Computed values

Formula & Symmetry & Case & Theory & Remark & Lowest eigenvalue of the saddle-point elastic dipole tensor relative to the orientation-averaged ground state (positive for lattice expansion) [eV] & Intermediate principal value of the saddle-point elastic dipole tensor relative to the orientation-averaged ground state (positive = expansive) [eV] & Maximum eigenvalue of the elastic dipole difference P$_{saddle}$ − ⟨P$_{gs}$⟩, with ⟨ ⟩ the average over orientations (positive = expansive) [eV] \\
\hline
wurtzite BeO & P63mc & Li migration by the interstitial mechanism, path: the lowest for long-range travel within one plane, charge +1 & GGA-PBEsol & not checked against measurements & 0.4 & 0.4 & 14.6 \\
sinoite (Si$_2$N$_2$O) & - & migration of the chlorine interstitial, path: the lowest for long-range travel along one line, charge +1 & GGA-PBEsol & not checked against measurements & -5.6 & -0.6 & 3.2 \\
CaF2 & Fm-3m & Sn migration by the interstitial mechanism, path: the lowest for long-range travel, charge +2 & HSE06 hybrid DFT & depends on the cell's size; a rival form or path lies close; not checked against measurements & 0.3 & 2.6 & 8.9 \\
HfSiO4 & I41/amd & V migration by the interstitial mechanism, path: the lowest for long-range travel along one line, charge +2 & GGA-PBEsol & the supercell may bias an open shell's anisotropy; not checked against measurements & -3.6 & 2.6 & 7.5 \\
rhombohedral perovskite LaAlO$_3$ & - & migration of the calcium interstitial, path: the lowest for long-range travel along one line, charge +2 & r2SCAN meta-GGA & rough, as the host's stress is far from linear; a rival form or path lies close; an unconfirmed saddle; not checked against measurements & -13.3 & -2.3 & 27.2 \\